Simulation summary

formula, symmetry, theory, high-frequency dielectric constant ε_∞, lowest Γ-point optical vibrational wavenumber [1/cm], highest optical phonon frequency for q → 0 including the nonanalytic term [1/cm]
Ca2Hf3O8, C2/m, PBE0, 3.39, 91, 682